Computed values

## AsCoZr [P4₂/mmc]
SevenNet-0 (machine-learned potential) results
ΔE relative to the F4̄3m configuration: 245.6 meV per atom

## SrPbTiSnO6 [P42/mmc]
LDA results
remark: doubtful: it includes the strain energy of another functional's geometry
ΔE relative to the F4̄3m configuration: 7.452 meV per atom

## Cl₆CsRbS [P4/nmm]
PBEsol results
ΔE relative to the F4̄3m configuration: -1.993 meV per atom

## H₆LiPbTi [P4₂/mmc]
AM05 results
remark: doubtful: it includes the strain energy of another functional's geometry
ΔE relative to the F4̄3m configuration: 33.01 meV per atom

## CsF₆NaRbSc [P4/nmm]
PBE0 results
remark: doubtful: it includes the strain energy of another functional's geometry
ΔE relative to the F4̄3m configuration: -2.416 meV per atom

## CsI₆RbSn [P4/nmm]
TPSS results
remark: doubtful: it includes the strain energy of another functional's geometry
ΔE relative to the F4̄3m configuration: -0.040 meV per atom

## BaSrHfZrO6 [P42/mmc]
PBE results
remark: doubtful: it includes the strain energy of another functional's geometry
ΔE relative to the F4̄3m configuration: 0.304 meV per atom

## PdPtSi [P4₂/mmc]
r2SCAN results
remark: doubtful: it includes the strain energy of another functional's geometry
ΔE relative to the F4̄3m configuration: 4.635 meV per atom